Calculated properties

When the (10-11) surface plane of AlBaSi (P63/mmc) is calculated with r2SCAN+rVV10, the workfunction is 3.14 eV.
When AcI2 (P-3m1) is calculated with r2SCAN+rVV10, the cell volume per atom is 42.4 Å^3/atom.